Simulation summary

When an isolated Mo adatom on Cu(111) with 25% Mg in the top layer is calculated with transition-state theory on PBEsol with r2SCAN+rVV10's prefactor (remark: not checked against measurements; the added element's arrangement is assumed; the prefactor is assumed, and may be tenfold off), the kex per path, adatom ↔ surface atom (T = 25 °C) is 0.00055 s⁻¹, the kex per path, adatom ↔ surface atom (T = 100 °C) is 0.80 s⁻¹, the kex per path, adatom ↔ surface atom (T = 250 °C) is 3200 s⁻¹ and the kex per path, adatom ↔ surface atom (T = 400 °C) is 310000 s⁻¹.
We ran transition-state theory on r2SCAN+rVV10 on an isolated Mo adatom on W(110) with 25% Sn in the top layer (remark: not checked against measurements; the added element's arrangement is assumed; the prefactor is assumed, and may be tenfold off) and found that its kex per path, adatom ↔ surface atom (T = 25 °C) is 2.5e-22 s⁻¹, its kex per path, adatom ↔ surface atom (T = 100 °C) is 1.8e-15 s⁻¹, its kex per path, adatom ↔ surface atom (T = 250 °C) is 1.3e-07 s⁻¹ and its kex per path, adatom ↔ surface atom (T = 400 °C) is 0.0028 s⁻¹.
When a single Mo adatom on Mo(110) with 25% of the surface-layer atoms replaced by Zn is calculated with transition-state theory on RPBE with r2SCAN+rVV10's prefactor (remark: not checked against measurements; the added element's arrangement is assumed; the prefactor is assumed, and may be tenfold off), the kex per path, adatom ↔ surface atom (T = 25 °C) is 2.2e-06 s⁻¹, the kex per path, adatom ↔ surface atom (T = 100 °C) is 0.010 s⁻¹, the kex per path, adatom ↔ surface atom (T = 250 °C) is 150 s⁻¹ and the kex per path, adatom ↔ surface atom (T = 400 °C) is 31000 s⁻¹.
When an isolated Mo adatom on Ta(110) with 25% Cr in the top layer is calculated with transition-state theory on PBEsol (remark: not checked against measurements; the added element's arrangement is assumed; the prefactor is assumed, and may be tenfold off), the kex per path, adatom ↔ surface atom (T = 25 °C) is 31 s⁻¹, the kex per path, adatom ↔ surface atom (T = 100 °C) is 4800 s⁻¹, the kex per path, adatom ↔ surface atom (T = 250 °C) is 1.5e+06 s⁻¹ and the kex per path, adatom ↔ surface atom (T = 400 °C) is 3.6e+07 s⁻¹.